Simulation summary

- low-density a-InGaZnO₄ (ρ = 5.24 g/cm³), Ga atom (bonded to 4 O; 2.87 Å from the defect) at interstitial H (charge -1; as a hydroxyl; nearest metals Ga at 2.5 Å, In at 2.6 Å, In at 2.9 Å, Ga at 2.9 Å and In at 3.0 Å): r²SCAN (remark: not checked against measurements; a learned potential made the glass; metals trap two of the electrons, and in HSE06 such forms are almost never as stable as charge +1; includes a lasting rearrangement of the glass; without the cell's charged background, about 0.2 eV higher per unit of positive charge; with the core hole its sign may differ) initial-state Ga 1s core-level shift (CLS) from the mean Ga binding energy in the defect-free film 0.01 eV, initial-state ΔBE(Ga 1s) vs. the same atom without the defect 0.20 eV